DFT results

HfZrO4 (HZO) [P-1], C-for-Zr substitution, chemically ordered alloy; DFT (r2SCAN) (remark: this charge state isn't settled); distance between C and its nearest neighbor O in the 0 charge state: 1.28 Å; C off-site displacement, q = 0: 1.30 Å; distance between C and its nearest neighbor O in the -1 charge state: 1.37 Å; C off-site displacement, q = -1: 1.03 Å